First-principles data

rev-vdW-DF2 predicts that the elementary step Al(C₂H₅)Cl₂* + * → Al(C₂H₅)Cl* + Cl* on RuAl(100) with Al termination (remark: this method puts whole depositions too far uphill) has a ΔrE for separately adsorbed species of 0.50 eV.

HSE06 on r²SCAN geometries predicts that an O atom (bonded to 1 Ga and 2 Zn; 3.92 Å from the defect) at interstitial H (charge +1; as a hydroxyl; nearest metals Ga at 2.4 Å, Zn at 2.5 Å, Zn at 2.7 Å, Zn at 2.7 Å and Zn at 3.2 Å) in low-density amorphous structure of InGaZnO₄ at 4.75 grams per cubic centimetre (remark: such values missed their lab check; a learned potential made the glass) has a ¹⁷O C_Q of 5.58 MHz.

DFT-PBEsol gives Y:Hf₀.₅Zr₀.₅O₂, monoclinic P21/c, with Y on 6.25% of cation sites, compensating V_O on 1.56% and uncompensated V_O on 3.12% of O sites (stress-free, one quasi-random Hf15Zr15Y2O61 cell) (remark: not checked against measurements; the gap is narrow, which makes responses unsure; only r2SCAN+rVV10 found the lowest electronic state) a one third of the trace of the static dielectric tensor at fixed strain of 20.6, an orientationally averaged ε∞ of 5.71, a smallest eigenvalue of the static εr tensor at zero strain change of 18.5, a median principal value of the static relative permittivity tensor, constant strain of 21.1 and a largest principal static relative permittivity ε^S of 22.1.

PBE0-D3(BJ) gives gaseous MoF5(OEt) a shortest Mo-F bond length (center to ligand) of 1.834 Å, a longest Mo–F distance from central atom to ligand of 1.853 Å, a r(Mo-O) between the central atom and the ligand of 1.793 Å, an intrinsic atomic orbital charge on the central Mo of 2.25 e and a q(Mo) of the central atom from Bader analysis of 3.22 e.